Computed values

With rev-vdW-DF2, we obtain for solid Mn(C13H23)2 (C13H23 has SMILES C=C(C=C([CH2-])C(C)(C)C)C(C)(C)C) (C2/c molecular crystal with 4 formula units in the primitive unit cell) an average manganese–carbon bond length of 2.245 Å, a shortest intermolecular d(C···H) of 2.68 Å, a shortest intermolecular d(H···H) of 2.21 Å and a shortest intermolecular d(C···C) of 3.49 Å.